Crystal & Symmetry & Theory & Exfoliation energy [meV/Å²] \\
\hline
PaTe3 & P2_1/m & r2SCAN+rVV10 & 22.1 \\